transition-state theory on r²SCAN+rVV10 (no better than guessing on published processes) run on bare Ru(0001) versus 4H-SiC(0001), with one OH on each top Si atom, initial uptake of bis(ethylcyclopentadienyl)ruthenium with no inhibitor, precursor pressure of 10 Pa (remark: this method missed its lab check on sticking probabilities; first steps on ideal surfaces, not a film's selectivity; this approach missed its lab check on selectivity; uptake on Ru(0001) may be too high; uptake on hydroxylated SiC may be too high) finished: log10(rate on Ru(0001) / rate on hydroxylated SiC) at 150 °C = 31.0, log10(rate on Ru(0001) / rate on hydroxylated SiC) at 250 °C = 26.3, log10(rate on Ru(0001) / rate on hydroxylated SiC) at 350 °C = 23.0